DFT results

[transition-state theory on PBEsol] a single Cr adatom at a B step (with a triangular microfacet) of Pt(111) (remark: the same calculation in r2SCAN+rVV10 missed its lab check on barriers): per-path rate constant for interlayer hopping down the step at 25 °C = 11000 s⁻¹, per-path rate constant for interlayer hopping down the step at 100 °C = 530000 s⁻¹, per-path rate constant for interlayer hopping down the step at 250 °C = 4.4e+07 s⁻¹, per-path rate constant for interlayer hopping down the step at 400 °C = 5e+08 s⁻¹
[transition-state theory on r2SCAN+rVV10 with PBEsol's prefactor] Ti monomer at a close-packed step on Ta(110) (remark: this method missed its lab check on barriers; functionals disagree on its spin; the slab's magnetism may be an artefact): per-path rate constant for interlayer hopping down the step at 25 °C = 7.9e-11 s⁻¹, per-path rate constant for interlayer hopping down the step at 100 °C = 2.8e-06 s⁻¹, per-path rate constant for interlayer hopping down the step at 250 °C = 0.43 s⁻¹, per-path rate constant for interlayer hopping down the step at 400 °C = 320 s⁻¹
[transition-state theory on PBEsol] Au monomer at an A step (square microfacet) on Ti(0001) (remark: the same calculation in r2SCAN+rVV10 missed its lab check on barriers): per-path rate constant for interlayer hopping down the step at 25 °C = 21 s⁻¹, per-path rate constant for interlayer hopping down the step at 100 °C = 3100 s⁻¹, per-path rate constant for interlayer hopping down the step at 250 °C = 950000 s⁻¹, per-path rate constant for interlayer hopping down the step at 400 °C = 2.3e+07 s⁻¹
[transition-state theory on RPBE with r2SCAN+rVV10's prefactor] lone Mg adatom at a B-type step edge on the Mg(0001) surface (remark: the same calculation in r2SCAN+rVV10 missed its lab check on barriers; only a scale, as the barrier is under 3 kT): per-path rate constant for interlayer hopping down the step at 25 °C = 2.1e+11 s⁻¹, per-path rate constant for interlayer hopping down the step at 100 °C = 3.3e+11 s⁻¹, per-path rate constant for interlayer hopping down the step at 250 °C = 5.6e+11 s⁻¹, per-path rate constant for interlayer hopping down the step at 400 °C = 7.5e+11 s⁻¹